Calculated properties

crystal	space group	method	remark	ΔE$_f$ [eV atom⁻¹]	observed
VNiGe	P2$_1$/m, monoclinic	DFT (LDA)	doubtful: it includes the strain energy of another functional's geometry	-0.31	-
Pd6Pt2In	Immm	SevenNet-0 (machine-learned potential)	-	-0.18	-
GdSbO$_4$	P2/c, monoclinic	DFT-PBEsol	-	-2.40	-
MgZr$_3$Ir$_2$NiAl$_2$	Amm2, orthorhombic	TM	doubtful: it includes the strain energy of another functional's geometry	-0.66	-
Hf2TiVTa4Ge4	Amm2	DFT (LDA)	doubtful: it includes the strain energy of another functional's geometry	-0.45	-
VSnS$_4$	Imma, orthorhombic	DFT-PBEsol	-	-0.60	-
TaNb$_2$Mo$_7$W	Cm, monoclinic	DFT (r2SCAN)	-	-0.10	-
Co7Pd4Ni5	Pmm2	DFT-PBEsol	-	0.07	-
W2SnS5Te	Cm	vdW-DF-C09	doubtful: it includes the strain energy of another functional's geometry	-0.57	-
Y4SiSbTe2	P2/m, No. 10	PET-OMat-S (machine-learned potential)	-	-1.23	-
FeCoNi6	Fm-3m	MACE-MPA-0 (machine-learned potential)	-	-0.03	-
ZrTiGe	Ima2	MS2	doubtful: it includes the strain energy of another functional's geometry	-0.70	-
Cd$_3$ZnTe$_2$Se$_2$	C2, monoclinic	DFT-PBEsol	-	-0.48	-
CaGa$_2$Al$_2$	P4/nmm, tetragonal	DFT (r2SCAN)	-	-0.37	-
Ta$_3$Mo$_2$Rh	P4/mmm, tetragonal	MACE-MPA-0 (machine-learned potential)	-	-0.30	-
Li4Rb4SeSTe2	I4mm, No. 107	vdW-DF-cx	-	-1.17	-
MnPt2Al4	R-3m	DFT (LDA)	doubtful: it includes the strain energy of another functional's geometry	-0.79	-
Rb2PtH6	Fm-3m	rVV10	doubtful: it includes the strain energy of another functional's geometry	-0.40	-
Na3Sr3P2Sb	P-62m	MACE-MPA-0+D3(BJ) (machine-learned potential)	-	-0.85	-
Mg$_2$Mo$_3$O$_8$	P6$_3$mc, hexagonal	revTPSS	doubtful: it includes the strain energy of another functional's geometry	-2.16	-
WRu$_2$Zn	Fm$\bar{3}$m, cubic	DFT-PBEsol	-	-0.11	-
FePt$_2$Ni$_6$	C2/m, monoclinic	SevenNet-0 (machine-learned potential)	-	0.02	-
Co3AlSi5	C2/c	hybrid DFT (HSE06)	doubtful: it includes the strain energy of another functional's geometry	-0.30	-
MgPdNiIn	F-43m	SCAN	doubtful: it includes the strain energy of another functional's geometry	-0.44	-
LiAlO2	I41/amd	DFT (LDA)	doubtful: it includes the strain energy of another functional's geometry	-3.01	LiAlO2 (phase not stated): formation enthalpy -1188.7 kJ/mol (298 K)
RbMgBi	P4/nmm, tetragonal	revTPSS	doubtful: it includes the strain energy of another functional's geometry	-0.50	-
SnPb5SeTe5	Pm	r2SCAN-L	doubtful: it includes the strain energy of another functional's geometry	-0.49	-
TiMo$_2$	P$\bar{3}$m1, trigonal	DFT-PBEsol	-	-0.14	-
Sr$_2$CdSb$_2$	Cmc2$_1$, orthorhombic	DFT (r2SCAN)	-	-1.03	-
HfInSe$_2$	R3m, rhombohedral	SevenNet-l3i5 (machine-learned potential)	-	-0.95	-
InAl$_3$Ga$_2$Te$_3$Se$_3$	Cm, monoclinic	r2SCAN+D3(BJ)	-	-0.56	-
Sr$_3$NbAl$_2$O$_9$	P$\bar{3}$m1, trigonal	DFT-PBEsol	-	-2.97	-